DFT results

Crystal & Symmetry & Case & Functional & Remark & ¹¹⁵In isotropic hyperfine constant [MHz] & Axial component of the ¹¹⁵In hyperfine tensor, (A∥ − a$_{iso}$)/2 [MHz] \\
\hline
c-indium(III) oxide & - & chromium on the indium site (Cr$_{In}$), charge 0, spin 3/2, on the In site with 6 O at a mean 2.18 Å, about S6 symmetry, nucleus: In with 6 O at 2.13 to 2.23 Å, 3.31 Å from the atom with the most spin, mean of 6 alike & DD-PBE0 on HSE06 geometries & the isotropic part lacks core polarization & 38.3 & 1.08 \\
IGZO (InGaZnO$_4$) & No. 10 & silver on the gallium site (Ag$_{Ga}$), Ga and Zn ordered in rows, charge -1, spin 1/2, about Cs symmetry, nucleus: In with 6 O at 2.16 to 2.23 Å, 3.68 Å from the atom with the most spin & HSE & the isotropic part lacks core polarization & -14.1 & 0.69 \\